Formula & Space group & Method & Result \\
\hline
CrFeIr6 & P-6m2 & r²SCAN & Bader volume averaged over Cr sites 8.7 Å^3; Bader volume averaged over Fe sites 8.9 Å^3; Bader volume averaged over Ir sites 15.4 Å^3 \\
In$_{4}$Pd$_{2}$Rh & I4/mmm, #139 & r²SCAN & Bader volume averaged over Rh sites 19.7 Å^3; Bader volume averaged over Pd sites 19.4 Å^3; Bader volume averaged over In sites 18.8 Å^3 \\
BiGa$_{2}$La$_{8}$ & C2/m, #12 & r²SCAN & Bader volume averaged over La sites 30.0 Å^3; Bader volume averaged over Ga sites 31.2 Å^3; Bader volume averaged over Bi sites 44.6 Å^3 \\
LaAl2CmO6 & Imm2 & r²SCAN & Bader volume averaged over La sites 16.3 Å^3; Bader volume averaged over Al sites 3.1 Å^3; Bader basin volume averaged over Cm sites 15.9 Å^3; Bader volume averaged over O sites 11.5 Å^3 \\
RhIrAl2 & P4/mmm & r²SCAN & Bader volume averaged over Rh sites 20.4 Å^3; Bader volume averaged over Ir sites 23.9 Å^3; Bader volume averaged over Al sites 4.5 Å^3 \\
Zr$_{8}$O$_{2}$N$_{3}$ & C2/m, #12 & r²SCAN & Bader volume averaged over Zr sites 17.0 Å^3; Bader volume averaged over O sites 10.6 Å^3; Bader volume averaged over N sites 11.9 Å^3 \\
La6Ag2Al & Immm & r²SCAN & Bader volume averaged over La sites 31.0 Å^3; Bader volume averaged over Ag sites 30.4 Å^3; Bader volume averaged over Al sites 37.7 Å^3 \\
NbTa$_{2}$Ti$_{2}$C$_{5}$ & R3m, #160 & r²SCAN & Bader volume averaged over Ti sites 8.0 Å^3; Bader volume averaged over Ta sites 10.6 Å^3; Bader volume averaged over Nb sites 10.7 Å^3; Bader volume averaged over C sites 12.0 Å^3 \\
Nb3V2W4 & P-3m1 & r²SCAN & Bader volume averaged over Nb sites 14.7 Å^3; Bader volume averaged over V sites 10.9 Å^3; Bader volume averaged over W sites 19.3 Å^3 \\
CoPd2F9 & C2 & r2SCAN+U & Bader volume averaged over Co sites 9.7 Å^3; Bader volume averaged over Pd sites 11.2 Å^3; Bader volume averaged over F sites 13.1 Å^3 \\
Al$_{3}$NiV$_{12}$ & Pmmm, #47 & r²SCAN & Bader volume averaged over V sites 12.8 Å^3; Bader volume averaged over Ni sites 16.1 Å^3; Bader volume averaged over Al sites 14.4 Å^3 \\
TaVC & P3m1 & r²SCAN & Bader volume averaged over Ta sites 15.3 Å^3; Bader volume averaged over V sites 10.9 Å^3; Bader volume averaged over C sites 10.9 Å^3 \\
Ga$_{2}$BaCl$_{8}$ & P2/c, #13 & r2SCAN+rVV10 & Bader volume averaged over Ba sites 26.6 Å^3; Bader volume averaged over Ga sites 10.8 Å^3; Bader volume averaged over Cl sites 33.2 Å^3 \\
Ni$_{3}$Tb$_{2}$B$_{6}$ & Cmmm, #65 & r²SCAN & Bader volume averaged over Tb sites 13.9 Å^3; Bader volume averaged over Ni sites 11.4 Å^3; Bader volume averaged over B sites 9.0 Å^3 \\
C$_{17}$H$_{15}$NO$_{3}$ & P$\bar{1}$, #2 & r2SCAN+rVV10 & Bader volume averaged over C sites 9.7 Å^3; Bader volume averaged over H sites 6.6 Å^3; Bader volume averaged over O sites 15.9 Å^3; Bader volume averaged over N sites 13.4 Å^3 \\
VPt2Au & P4/mmm & r²SCAN & Bader volume averaged over V sites 9.1 Å^3; Bader volume averaged over Pt sites 17.7 Å^3; Bader volume averaged over Au sites 17.0 Å^3 \\